| crystal | space group | case | method | remark | quadrupole coupling eQVzz/h of ²⁵Mg [MHz] | net spin on the atom (in its Voronoi cell) [electrons] |
|---|---|---|---|---|---|---|
| magnesia (MgO) | - | magnesium-site vacancy, charge 0, spin 1, about D4h symmetry, nucleus: Mg with 6 O at 2.04 to 2.14 Å, 2.14 Å from the atom with the most spin, mean of 8 alike | DD-PBE0 on HSE06 geometries | HSE06, which gave the structure, may spread the hole too far | 3.99 | -0.005 |
| alpha-quartz SiO2 | P3221 | Mg on Si's site next to interstitial F, charge -2, spin 1/2, about C1 symmetry, nucleus: Mg with 4 O at 1.89 to 2.19 Å and 1 F at 2.09 Å, part of the defect, 2.19 Å from the atom with the most spin | r2SCAN on HSE06 geometries | - | 12.9 | 0.001 |